Computed values

orthorhombic Pt3Al (#65) | PBEsol | cell volume per atom: 14.7 Å³ per atom